Within r²SCAN+rVV10, monoclinic La6GeS5 [C2/m, monoclinic] is found to have a La 5d contribution to N(EF) in states per eV per La atom of 0.60, a La 4f contribution to N(EF) in states per eV per La atom of 0.13, a Ge 4s contribution to N(EF) in states per eV per Ge atom of 0.001, a Ge 4p contribution to N(EF) in states per eV per Ge atom of 0.17 and a S 3p contribution to N(EF) in states per eV per S atom of 0.052.
Within r²SCAN+U, trigonal CoPt2O6 [P-31m, trigonal] is found to have a Co 3d contribution to N(EF) in states per eV per Co atom of 0.20, a Pt 5d contribution to N(EF) in states per eV per Pt atom of 0.21 and an O 2p contribution to N(EF) in states per eV per O atom of 0.17.
orthorhombic MnZn6Ga [Amm2, orthorhombic] was studied in r2SCAN, where its Mn 3d contribution to N(EF) in states per eV per Mn atom equals 0.56, its Zn 3d contribution to N(EF) in states per eV per Zn atom equals 0.010, its Ga 4s contribution to N(EF) in states per eV per Ga atom equals 0.060 and its Ga 4p contribution to N(EF) in states per eV per Ga atom equals 0.33.
Within r2SCAN, tetragonal Ti5CuGa4 [P4/mmm, tetragonal] is found to have a Ti 3d contribution to N(EF) in states per eV per Ti atom of 0.80, a Cu 3d contribution to N(EF) in states per eV per Cu atom of 0.11, a Ga 4s contribution to N(EF) in states per eV per Ga atom of 0.009 and a Ga 4p contribution to N(EF) in states per eV per Ga atom of 0.11.
Au3GeSb2 [I4/mmm] was studied in r2SCAN, where its Au 5d contribution to N(EF) in states per eV per Au atom equals 0.12, its Ge 4s contribution to N(EF) in states per eV per Ge atom equals 0.050, its Ge 4p contribution to N(EF) in states per eV per Ge atom equals 0.53, its Sb 5s contribution to N(EF) in states per eV per Sb atom equals 0.036 and its Sb 5p contribution to N(EF) in states per eV per Sb atom equals 0.67.
La6RhPd3 [P21/c] was studied in r2SCAN, where its La 5d contribution to N(EF) in states per eV per La atom equals 1.07, its La 4f contribution to N(EF) in states per eV per La atom equals 0.10, its Rh 4d contribution to N(EF) in states per eV per Rh atom equals 0.14 and its Pd 4d contribution to N(EF) in states per eV per Pd atom equals 0.089.
Within r2SCAN, Sc5Ni4Au [P4/mmm] is found to have a Sc 3d contribution to N(EF) in states per eV per Sc atom of 0.62, a Ni 3d contribution to N(EF) in states per eV per Ni atom of 0.54 and an Au 5d contribution to N(EF) in states per eV per Au atom of 0.080.
tetragonal SrCu6Ge2 [P4/mmm, tetragonal] was studied in r2SCAN, where its Sr 4d contribution to N(EF) in states per eV per Sr atom equals 0.31, its Cu 3d contribution to N(EF) in states per eV per Cu atom equals 0.11, its Ge 4s contribution to N(EF) in states per eV per Ge atom equals 0.046 and its Ge 4p contribution to N(EF) in states per eV per Ge atom equals 0.39.
La2Pt6GaB [I4mm] was studied in r2SCAN, where its La 5d contribution to N(EF) in states per eV per La atom equals 0.21, its La 4f contribution to N(EF) in states per eV per La atom equals 0.025, its Pt 5d contribution to N(EF) in states per eV per Pt atom equals 0.061, its Ga 4s contribution to N(EF) in states per eV per Ga atom equals 0.019, its Ga 4p contribution to N(EF) in states per eV per Ga atom equals 0.093 and its B 2p contribution to N(EF) in states per eV per B atom equals 0.13.
triclinic La2Ru2In3 [P-1, triclinic] was studied in r2SCAN, where its La 5d contribution to N(EF) in states per eV per La atom equals 0.26, its La 4f contribution to N(EF) in states per eV per La atom equals 0.047, its Ru 4d contribution to N(EF) in states per eV per Ru atom equals 0.42, its In 5s contribution to N(EF) in states per eV per In atom equals 0.030 and its In 5p contribution to N(EF) in states per eV per In atom equals 0.19.
Within r2SCAN, tetragonal Mn2RhSi [I-4m2, tetragonal] is found to have a Mn 3d contribution to N(EF) in states per eV per Mn atom of 0.56, a Rh 4d contribution to N(EF) in states per eV per Rh atom of 0.39 and a Si 3p contribution to N(EF) in states per eV per Si atom of 0.29.
YSc2MgO [P4/mmm] was studied in r2SCAN, where its Y 4d contribution to N(EF) in states per eV per Y atom equals 0.73, its Sc 3d contribution to N(EF) in states per eV per Sc atom equals 0.93 and its O 2p contribution to N(EF) in states per eV per O atom equals 0.027.
monoclinic La2Co [C2/m, monoclinic] was studied in r²SCAN+rVV10, where its La 5d contribution to N(EF) in states per eV per La atom equals 0.53, its La 4f contribution to N(EF) in states per eV per La atom equals 0.058 and its Co 3d contribution to N(EF) in states per eV per Co atom equals 0.33.
Within r2SCAN, cubic ZrGa3 [Pm-3m, cubic] is found to have a Zr 4d contribution to N(EF) in states per eV per Zr atom of 0.50, a Ga 4s contribution to N(EF) in states per eV per Ga atom of 0.10 and a Ga 4p contribution to N(EF) in states per eV per Ga atom of 0.19.
orthorhombic Tm3Fe4Ge4 [Immm, orthorhombic] was studied in r2SCAN, where its Tm 5d contribution to N(EF) in states per eV per Tm atom equals 0.47, its Fe 3d contribution to N(EF) in states per eV per Fe atom equals 0.90, its Ge 4s contribution to N(EF) in states per eV per Ge atom equals 0.011 and its Ge 4p contribution to N(EF) in states per eV per Ge atom equals 0.14.
Within r2SCAN, Zr5CP3 [P63/mcm] is found to have a Zr 4d contribution to N(EF) in states per eV per Zr atom of 0.76, a C 2p contribution to N(EF) in states per eV per C atom of 0.18 and a P 3p contribution to N(EF) in states per eV per P atom of 0.13.
Within r2SCAN, SrCuP [P63/mmc] is found to have a Sr 4d contribution to N(EF) in states per eV per Sr atom of 0.089, a Cu 3d contribution to N(EF) in states per eV per Cu atom of 0.008 and a P 3p contribution to N(EF) in states per eV per P atom of 0.023.
tetragonal La5AgSn2 [I4/mmm, tetragonal] was studied in r2SCAN, where its La 5d contribution to N(EF) in states per eV per La atom equals 1.20, its La 4f contribution to N(EF) in states per eV per La atom equals 0.12, its Ag 4d contribution to N(EF) in states per eV per Ag atom equals 0.072, its Sn 5s contribution to N(EF) in states per eV per Sn atom equals 0.011 and its Sn 5p contribution to N(EF) in states per eV per Sn atom equals 0.37.
Within r2SCAN, orthorhombic NiCu14Si [Amm2, orthorhombic] is found to have a Ni 3d contribution to N(EF) in states per eV per Ni atom of 0.64, a Cu 3d contribution to N(EF) in states per eV per Cu atom of 0.10 and a Si 3p contribution to N(EF) in states per eV per Si atom of 0.49.
Within r2SCAN, tetragonal Fe2CoGaN [P4/mmm, tetragonal] is found to have a Fe 3d contribution to N(EF) in states per eV per Fe atom of 0.71, a Co 3d contribution to N(EF) in states per eV per Co atom of 0.99, a Ga 4s contribution to N(EF) in states per eV per Ga atom of 0.081, a Ga 4p contribution to N(EF) in states per eV per Ga atom of 0.090 and a N 2p contribution to N(EF) in states per eV per N atom of 0.10.
orthorhombic Pd8Al2Sb [Imm2, orthorhombic] was studied in r2SCAN, where its Pd 4d contribution to N(EF) in states per eV per Pd atom equals 0.28, its Al 3p contribution to N(EF) in states per eV per Al atom equals 0.41, its Sb 5s contribution to N(EF) in states per eV per Sb atom equals 0.12 and its Sb 5p contribution to N(EF) in states per eV per Sb atom equals 0.47.
Within r2SCAN, tetragonal Y2AgGa9 [P4/mmm, tetragonal] is found to have an Y 4d contribution to N(EF) in states per eV per Y atom of 0.34, an Ag 4d contribution to N(EF) in states per eV per Ag atom of 0.051, a Ga 4s contribution to N(EF) in states per eV per Ga atom of 0.074 and a Ga 4p contribution to N(EF) in states per eV per Ga atom of 0.18.
Within r2SCAN, Ni2Cu3Al3 [P-1] is found to have a Ni 3d contribution to N(EF) in states per eV per Ni atom of 0.44, a Cu 3d contribution to N(EF) in states per eV per Cu atom of 0.090 and an Al 3p contribution to N(EF) in states per eV per Al atom of 0.27.
hexagonal Mg3NiAl3Ge2 [P-62m, hexagonal] was studied in r2SCAN, where its Ni 3d contribution to N(EF) in states per eV per Ni atom equals 0.068, its Al 3p contribution to N(EF) in states per eV per Al atom equals 0.15, its Ge 4s contribution to N(EF) in states per eV per Ge atom equals 0.008 and its Ge 4p contribution to N(EF) in states per eV per Ge atom equals 0.36.